Simulation summary

[DFT (r2SCAN)] inverse spinel zinc orthostannate (space group P4122), neutral Zn vacancy (VZn), lattice site 4a (0 0.22 0), μ_Zn at the Zn-rich limit: E_f = 6.12 eV
[DFT (r2SCAN)] L21 Cu2TiAl, neutral Ti vacancy (VTi), under titanium-rich conditions: E_f = 1.44 eV
[DFT (r2SCAN)] Hf3ZrO8 (space group P1), neutral Zr vacancy, Zr-rich: E_f = 15.83 eV
[DFT (r2SCAN)] orthorhombic YIrAl intermetallic (space group Pnma), neutral Y vacancy (VY), under yttrium-rich conditions: E_f = 3.81 eV
[DFT (r2SCAN)] orthorhombic yttrium copper oxide Y2Cu2O5 (space group Pnma), neutral Cu vacancy (VCu), Cu-rich growth conditions, 4c site at fractional coordinates (0.41, 0.25, 0.88): E_f = 2.71 eV
[DFT (r2SCAN)] rhombohedral gadolinium oxide Gd7O12 (space group R-3), neutral Gd vacancy (VGd), lattice site 3a (0 0 0), μ_Gd at the Gd-rich limit: E_f = 11.81 eV
[DFT (r2SCAN)] α-strontium metatantalate, neutral O vacancy (VO), lattice site 8d, (x, y, z) = (0.02, 0.53, 0.28), μ_O at the O-rich limit: E_f = 6.45 eV
[DFT (r2SCAN)] monoclinic strontium gallate (space group P21/c), neutral O vacancy (VO), Wyckoff 4e, x = 0.26, y = 0.59, z = 0.54, oxygen-rich growth conditions: E_f = 4.14 eV
[DFT (r2SCAN)] Mo3B2 (space group P4/mbm), neutral B vacancy, B-rich: E_f = 1.51 eV
[DFT (r2SCAN)] W3Mo (space group P4/mmm), neutral Mo vacancy, Mo-rich: E_f = 3.53 eV
[DFT (r2SCAN)] monoclinic yttrium scandium oxide YSc3O6 (space group P21/m), neutral O vacancy (VO), Wyckoff 2e, x = 0.47, y = 0.25, z = 0.1, oxygen-rich growth conditions: E_f = 6.65 eV
[DFT (r2SCAN)] pyrite-type magnesium peroxide, neutral Mg vacancy (VMg), under magnesium-rich conditions: E_f = 8.81 eV
[DFT (r2SCAN)] triclinic calcium chromium nitride Ca2CrN3 (space group P-1), neutral Ca vacancy (VCa), Wyckoff position 2i (0.34, 0.55, 0.3), Ca-rich limit: E_f = 4.07 eV
[DFT (r2SCAN)] monoclinic Pd6Pt3Sn intermetallic (space group P21/m), neutral Pd vacancy (VPd), Wyckoff 2e, x = 0.36, y = 0.25, z = 0.8, palladium-rich growth conditions (remark: ends as Sn on Pd's site beside a vacancy of Sn): E_f = 0.23 eV
[DFT (r2SCAN)] iridarsenite (iridium diarsenide), neutral As vacancy (VAs), Wyckoff 4e, x = 0.35, y = 0.63, z = 0.13, arsenic-rich growth conditions: E_f = 3.92 eV
[DFT (r2SCAN)] Ta2Pt3S8 (space group Pbam), neutral Ta vacancy, Ta-rich: E_f = 7.52 eV